Calculated properties

orthorhombic BiSc$_5$ (Cmmm)
functional: r²SCAN+D3(BJ)
remark: doubtful: it includes the strain energy of another functional's geometry
E$_{form}$: -0.27 eV/atom

orthorhombic HfAg$_2$Cs$_2$S$_4$ (C222)
functional: PET-MAD-S 1.6 (machine-learned potential)
E$_{form}$: -1.25 eV/atom

triclinic NiCr$_3$P$_4$ (P-1)
functional: GGA-PBEsol
remark: not the ground state
E$_{form}$: -0.60 eV/atom

orthorhombic Ni$_7$PtCuFe$_3$ (Pmmm)
functional: r²SCAN+rVV10
E$_{form}$: -0.13 eV/atom

rhombohedral NiFe$_3$Si$_4$ (R3)
functional: LDA
E$_{form}$: -0.67 eV/atom

ZrSnPtS6 (P-31c)
functional: SCAN+rVV10
E$_{form}$: -0.90 eV/atom

orthorhombic Ir$_2$Nb$_3$Zr$_3$ (Pmm2)
functional: r²SCAN
E$_{form}$: -0.47 eV/atom

trigonal BiSnAg$_2$Au (P3m1)
functional: r²SCAN
E$_{form}$: 0.17 eV/atom

NaSr2Ca2B3N6 (Fmmm)
functional: SevenNet-l3i5 (machine-learned potential)
E$_{form}$: -1.11 eV/atom

tetragonal Na$_2$SeCl$_2$Br$_4$ (I4/m)
functional: MACE-MPA-0+D3(BJ) (machine-learned potential)
E$_{form}$: -1.09 eV/atom

Ba3In2Bi4 (C2/m)
functional: PET-OMAD-S (machine-learned potential)
E$_{form}$: -0.65 eV/atom

FeCu3C6N6 (P-31m)
functional: r²SCAN
remark: doubtful: it includes the strain energy of another functional's geometry
E$_{form}$: 0.32 eV/atom

rhombohedral KLi$_2$AsI$_6$ (R-3)
functional: LDA
remark: doubtful: it includes the strain energy of another functional's geometry
E$_{form}$: -1.16 eV/atom

rhombohedral AgMo (R-3m)
functional: PET-OMat-S (machine-learned potential)
E$_{form}$: 0.53 eV/atom

orthorhombic Hg$_4$Y$_2$Ba (Immm)
functional: SevenNet-l3i5 (machine-learned potential)
E$_{form}$: -0.47 eV/atom

orthorhombic Zn$_2$PdLaSi (Imm2)
functional: mBEEF
remark: doubtful: it includes the strain energy of another functional's geometry
E$_{form}$: -0.64 eV/atom

rhombohedral NbHf$_3$S$_8$ (R-3m)
functional: PET-OMat-S (machine-learned potential)
remark: doubtful: it includes the strain energy of another functional's geometry
E$_{form}$: -1.40 eV/atom

tetragonal Au$_6$PNbS$_8$ (P-4m2)
functional: GGA-PBEsol
E$_{form}$: -0.09 eV/atom

Nb2Hf2S7Te (Pm)
functional: r²SCAN
remark: doubtful: it includes the strain energy of another functional's geometry
E$_{form}$: -1.24 eV/atom

rhombohedral Zn$_6$CdSe$_7$ (R3m)
functional: r²SCAN
E$_{form}$: -0.82 eV/atom

rhombohedral Hg$_5$Mg$_3$S$_8$ (R3m)
functional: GGA-PBEsol
E$_{form}$: -0.63 eV/atom

tetragonal AuRhNb (I4mm)
functional: RPA@r²SCAN
E$_{form}$: -0.33 eV/atom

CrOsCo4Al2 (R-3m)
functional: HSE
remark: doubtful: it includes the strain energy of another functional's geometry
E$_{form}$: -0.19 eV/atom

MgTi2B6 (P6/mmm)
functional: vdW-DF-cx
remark: doubtful: it includes the strain energy of another functional's geometry
E$_{form}$: -0.77 eV/atom

Ir3NiSi2 (I-42d)
functional: HSE
remark: doubtful: it includes the strain energy of another functional's geometry
E$_{form}$: -0.61 eV/atom

tetragonal Cu$_4$LaBa$_3$ (P4/mmm)
functional: HSE
remark: doubtful: it includes the strain energy of another functional's geometry
E$_{form}$: -0.01 eV/atom

triclinic C$_{14}$H$_4$I$_6$N$_4$ (P-1)
functional: optPBE-vdW
E$_{form}$: 0.08 eV/atom

RbNa2Ag3P2 (R-3m)
functional: PET-OMAD-S (machine-learned potential)
E$_{form}$: -0.28 eV/atom

hexagonal RuY (P6$_3$/mmc)
functional: r²SCAN-L
E$_{form}$: -0.29 eV/atom

Mg5ZnS4TeSe (Pm)
functional: r²SCAN
E$_{form}$: -1.39 eV/atom

trigonal Pd$_2$HfTe$_3$Se$_3$ (P3m1)
functional: GGA-PBEsol
E$_{form}$: -0.56 eV/atom

tetragonal Ag$_4$Si$_3$ (I4mm)
functional: MACE-MPA-0 (machine-learned potential)
E$_{form}$: 0.28 eV/atom